Task: estimate the r²SCAN result for BaMn₂O₄ in No. 11.
Answer: net moment 0.00 μB per atom

Q: What does r²SCAN give for C11b HfPd₂?
A: The volume is 16.8 Å³ per atom.

Task: estimate the r²SCAN result for Sr₂TmNbO₆ in No. 44.
Answer: density 6.22 g/cm³ and energy above competing phases 53 meV/atom

Task: estimate the r2SCAN+rVV10 result for AgCd2AlTe4 in I-4.
Answer: net moment 0.00 μB per atom

Q: What does a learned potential, at 300 K with vibrations, on a structure that the potential relaxed and DFT didn't give for GaTi₄N₃ in No. 194?
A: The volume at 300 K with vibrations by a learned potential is 11.21 Å³ per atom.

Q: What does r2SCAN+D4 give for PtTe in R-3m?
A: The energy of formation is -0.38 eV per atom.

Task: estimate the HSE result for BiMg₂O₂(AsO₄) in No. 63.
Answer: energy of formation -1.94 eV per atom

Task: estimate the HSE06, with r2SCAN's spin-orbit correction result for BaCuScSe3 in Cmcm.
Answer: calculated band gap in the photodiode 1.41 eV